Computed values

crystal & case & functional & remark & specific surface energy (mean of both faces, relative to the crystal and free HF and H2O at 0 K) [J/m2] & relative energy ΔE with the bulk m-phase (P21/c) and isolated HF and H$_2$O at 0 K as reference states [meV per cation] & energy of the exchange reaction between the bare film and HF, evolving H$_2$O, per O replaced by 2 F (negative if exothermic) [eV] & IE shift vs. bare film (from bulk E$_v$, avg. of both faces) [eV] \\
\hline
t-HfO$_2$ (101) slab in vacuum (P42/nmc, 5 cation layers) & orientation given for a 3.6 × 3.6 × 5.2 Å bulk cell, top and bottom each with 4 × (O exchanged for 2 F) per 45 Å² & one-shot HSE06 on r2SCAN+rVV10 orbitals and geometries & not checked against measurements; it may have no barrier to the lower form; only metastable & -0.94 & -105.3 & -1.491 & 2.12 \\